| compound | space group | system | method | remark | result |
|---|---|---|---|---|---|
| TiPdGe | P31m | neutral Ge vacancy (V_Ge) (next to 6 Pd and 3 Ti), 27 atoms per supercell | PBE | - | D(E) averaged from about 0.4 eV below to about 0.4 eV above EF 0.669 states/eV per atom |
| CdSn3O4 | Amm2 | nanosheet, 1 ML | SevenNet-0 (machine-learned potential) | doubtful: it includes the strain energy of another functional's geometry | enthalpy of formation -1.18 eV atom⁻¹ |
| PdNiGe2(100) surface | Pmn21 | t_film = 5.3 Å | PBEsol | - | D(E) averaged from about 0.2 eV below to about 0.2 eV above EF 0.463 states/eV per atom |
| PtGe2 | Pnnm | neutral Pt-on-Ge antisite, 24-atom cell | vdW-DF-cx | - | D(E) averaged from about 0.4 eV below to about 0.4 eV above EF 0.418 states/eV per atom |
| Al2Cu | - | film, in (110) orientation,, ~12 Å thick, outermost Al replaced by Pt | PBE | - | D(E) averaged from about 0.2 eV below to about 0.2 eV above EF 0.318 states/eV per atom |
| ordered In0.75Al0.25P(11-20) surface | P3m1 | t_film = 4.1 Å | PBEsol | - | specific surface energy 0.57 J m-2 |
| LiGaSiO4 | C2/m | neutral H interstitial (H_i), 28 atoms per supercell | PBEsol | doubtful | calculated max. energy gap near EF 3.450 eV |
| ThCoSn | P-62m | - | PET-OMat-S (machine-learned potential) | - | C44 60.20 GPa; ν (Hill average) 0.306; longitudinal acoustic velocity (polycrystalline average) 4.023 km s⁻¹; transverse acoustic velocity vT in polycrystalline form 2.128 km s⁻¹; θD from elastic constants 255.7 K |
| Ni2Cu(100) surface | I4/mmm | t_film = 4.9 Å | PBE | - | magnetic moment per atom 0.39 μ_B/atom |
| PtNiTe2 | R3m | - | LDA | without LO-TO splitting | ω_max(Γ) 240 cm^-1 |
| TeSe | P4/mmm | - | PBEsol | - | cell volume per atom 26.2 Å^3/atom |
| PbAl2SnO6 | R3 | - | MACE-MPA-0+D3(BJ) (machine-learned potential) | - | C44 56.93 GPa; ν (Hill average) 0.298 |